At the DFT (PBE) level, ZrVC$_2$ (P4/mmm) (under biaxial strain of +1.5% in the (001) plane) shows a density of states at the Fermi level of 0.518 states/eV per atom, a mean Fermi velocity of 3.800 10⁵ m/s, an energy relative to the unstrained cell of 7.912 meV/atom and a mean in-plane stress, positive in tension of 7.585 GPa.